With a dielectric-dependent hybrid with spin–orbit coupling, we obtain for β-Ga2O3/β-Al0.25Ga1.75O3 on β-In0.25Ga1.75O3(010) (remark: this method failed a lab check: barrier for holes) a valence band discontinuity ΔE<sub>v</sub> (positive if higher in the first layer) of -0.0330 eV.

Calculations on trigonal CaCd<sub>2</sub>P<sub>2</sub>(10-11) on an orthorhombic ScAlN<sub>2</sub>(110) [wurtzite (10-10)] substrate with r²SCAN+rVV10 yield a work per unit area to separate the interface into two free surfaces of 1.10 J/m², a shortest interfacial contact distance of 2.22 Å and an interface dipole (ID) of 0.763 eV.